Simulation summary

Formula	System	Theory	Remark	Result
AlN (wurtzite), Ca content 12.5% and Hf content 12.5% of cation sites	stress-free, one quasi-random Al36Ca6Hf6N48 cell	GGA-PBEsol	-	static permittivity perpendicular to c (at fixed strain) 9.81; static permittivity along c (at fixed strain) 12.44
gas-phase dissociative ionization e⁻ + Ru(EtCp)(CO)2 → Ru(EtCp)(CO)⁺ + CO + 2 e⁻	-	r2SCAN-D4//ωB97X-D3(BJ)	not checked against measurements	thermochemical threshold energy at 0 K 8.95 eV
reaction Ir(EtCp)(CO)2* + O* → Ir(cyclo[C(CHCH3)CHCHCHCH])(CO)2* + OH* on Ir(111)	-	harmonic transition-state theory on r2SCAN+rVV10//rev-vdW-DF2	the same calculation in rev-vdW-DF2 missed its lab check on barriers	log10 of the forward rate constant in s⁻¹ (200 °C, per site at unit coverages) 2.2; log10 of the forward rate constant in s⁻¹ (300 °C, per site at unit coverages) 4.1; log10 of the forward rate constant in s⁻¹ (400 °C, per site at unit coverages) 5.5; log10 of the backward rate constant in s⁻¹ (300 °C, per site at unit coverages) -0.3
3C-SiC	interstitial arsenic atom (As<sub>i</sub>), charge +5, no free-carrier scattering, 1e20 defects/cm³	HSE06 (partly with r2SCAN force constants) + T-matrix and Boltzmann transport	the same calculation in r2SCAN missed its lab check on dopants that give free carriers; the defect's scattering is probably a little low; may not be converged in the phonon mesh	lattice thermal conductivity at 200 K 280 W/(m K); lattice thermal conductivity at 400 K 154 W/(m K); lattice thermal conductivity at 600 K 112 W/(m K)
antipolar Pbca phase of HfO<sub>2</sub>	clamped to the polar phase's (001) plane at 0% biaxial strain, in its own lowest orientation	DFT-LDA	not checked against measurements	shortest edge of the pseudocubic cell 4.955 Å; middle edge of the pseudocubic cell 4.977 Å; longest edge of the pseudocubic cell 5.182 Å
Pca2_1 Hf<sub>0.5</sub>Zr<sub>0.5</sub>O<sub>2</sub> (001) slab in vacuum (6 cation layers)	polar axis c, Hf and Zr in alternate planes, 1×2 cell, with 3 × (OH⁻ added on the positive face and H⁺ added on the negative face) per 53 Å² cell	PBEsol on r2SCAN+rVV10 geometries	not checked against measurements; includes the effect of the field from its faces' net charge	excess energy per surface area (mean of both faces, relative to the crystal and free H2O at 0 K) 0.748 J/m²; energy relative to the bulk monoclinic (P21/c) phase and free H2O at 0 K 261.6 meV per cation
initially bare Si0.5Ge0.5(100), with buckled dimers (p(2×2)), after adsorbing 6.5 HCl per nm²	reaction HCl(g) → HCl(surface, split or whole), 1.23 nm² cell	RPBE//r2SCAN+rVV10	r2SCAN+rVV10 missed its lab check on metals; a rebuilt layer, which a real surface needn't reach; one random arrangement of the alloy	mean reaction energy (from zero up to this coverage) -1.17 eV; mean reaction energy (from 4.9 per nm² up to this coverage) -0.54 eV
clean (111) surface of rhodium	surface Rh atom (bonded to 9 Rh, and to 2 C of the adsorbate; 0.2 Å above the adsorbate-free surface's top heavy atom; one of 3 alike) beside intact adsorbed benzene, coverage 1.01 per nm²	PBEsol ΔSCF on r2SCAN+rVV10 geometries	its lab check passed, but had no case like this	core-level Rh 3d5/2 binding energy (from the Fermi level, calibrated to one measured line) 307.12 eV; core-level Rh 3d5/2 binding-energy shift (relative to the substrate's own line) -0.10 eV
rutile TiO2	(100) film strained 50% of the way to the lattice of SnO2, space group Pnn2, the ideal rutile cell's axes	DFT-LDA	the same calculation in PBEsol on the r2SCAN+rVV10 structure missed its lab check	optical permittivity along a 7.20; optical permittivity along b 7.61; optical permittivity along c 7.98
gas-phase reaction SnMe3(OtBu) → SnMe2(OtBu) + Me	-	PBE0-D3(BJ)	-	Sn-C distance to the leaving ligand in the reactant 2.145 Å; total Wiberg-Mayer bond order to the leaving ligand 0.85; relaxed force constant of the bond that breaks 211 N/m; Bader charge on the leaving ligand in the reactant -0.38 e; electronic dissociation energy to unrelaxed fragments 325 kJ/mol
amorphous In-Ga-Zn oxide (In:Ga:Zn = 3:1:2)	O atom (of those within 4 Å) whose 1s level changes most at an O vacancy holding one H (charge -1; with two electrons trapped on metals)	r2SCAN ΔSCF	not checked against measurements; a learned potential made the glass; most sites may ionize in a larger cell; some sites include a lasting rearrangement of the glass; most sites are probably less stable than at charge +1	scatter (1σ) of the core-level O 1s binding-energy shift (over 10 sites) 0.46 eV
sapphire (Al<sub>2</sub>O<sub>3</sub>)	yttrium incorporated on the aluminum sublattice (YAl), net spin 1 μB at charge +1 and 0 μB at charge 0	DD-r2SCAN	the carrier changes its orbital on the way; from an extrapolated curve; such barriers missed their lab check, and real ones can be far lower	classical capture barrier from the configuration-coordinate curves (hole capture at charge 0) 0.01 eV
initially bare Cu(110), after adsorbing 16.7 F per nm²	0.72 nm² cell	r2SCAN+rVV10	a rebuilt layer, which a real surface needn't reach; from a provisional projection	mean ICOHP of the intact back bonds to Cu before the modification (lifted surface Cu bonded to 5 F of the added atoms) -1.03 eV; mean ICOHP of the intact back bonds to Cu after the modification (lifted surface Cu bonded to 5 F of the added atoms) -0.03 eV
an isolated pair of neutral Mg and Cl atoms	lowest electronic state found, relative to the separate atoms	scalar-relativistic Hartree-Fock	not checked against measurements	interaction energy (1.5 Å apart) 6.168 eV; interaction energy (1.6 Å apart) 2.700 eV; interaction energy (1.8 Å apart) -1.097 eV; interaction energy (2 Å apart) -2.545 eV
substitutionally doped 2H-MoS<sub>2</sub> (P63/mmc, Ta on Mo, site fraction 12.5%, N_Ta = 2.3×10²¹ cm⁻³)	bulk layered crystal, periodic array of neutral dopants, at the undoped r2SCAN+rVV10 lattice, no spin-orbit coupling	r2SCAN on r2SCAN+rVV10 geometries	the same calculation in HSE06 missed its lab check; the band is ill-defined at some k-points	optical effective mass of the holes 0.923 m_e; unscreened plasma energy 1.86 eV
pair of neutral Rb and Au atoms in vacuum	lowest electronic state found, the interaction energy over the bare nuclei's repulsion	scalar-relativistic r2SCAN	not checked against measurements	screening function (0.35 Å apart) 0.0827; screening function (0.4 Å apart) 0.0652; screening function (0.45 Å apart) 0.0516; screening function (0.5 Å apart) 0.0407; screening function (0.6 Å apart) 0.0262; screening function (0.7 Å apart) 0.0178